monoclinic zirconium oxide (P2$_{1}$/c, #14), V$_\text{O}$–V$_\text{O}$ pair, charge 0, on the O site with 4 Zr at 2.15 to 2.27 Å by r²SCAN (remark: the vacancy's electrons may be shared out unevenly) → Bader charge of Zr (mean over 2 atoms 1.8 Å from the defect's centre) 1.90 e, Bader charge of O (mean over 2 atoms 2.4 Å from the defect's centre) -1.33 e, Bader charge of O (mean over 2 atoms 2.8 Å from the defect's centre) -1.38 e, Bader charge of Zr (mean over 2 atoms 3.0 Å from the defect's centre) 2.43 e, Bader charge of O (mean over 2 atoms 3.0 Å from the defect's centre) -1.37 e, Bader charge of Zr (one atom 3.3 Å from the defect's centre) 2.40 e